{"formula": "amorphous InGaZnO4 of low density (5.24 g/cm³)", "case": "Zn atom (bonded to 3 O; 2.89 Å from the defect) at interstitial H (charge +1; as a hydroxyl; nearest metals Zn at 2.6 Å, In at 2.6 Å, In at 2.7 Å, Zn at 2.9 Å and Zn at 3.1 Å)", "xc": "r²SCAN", "remark": "not checked against measurements; a learned potential made the glass; without the cell's charged background, about 0.2 eV higher per unit of positive charge; with the core hole its sign may differ", "initial-state Zn 1s binding-energy shift (relative to its element's mean in the defect-free film) [eV]": 0.85, "initial-state Zn 1s binding-energy shift (relative to the same atom without the defect) [eV]": 0.19}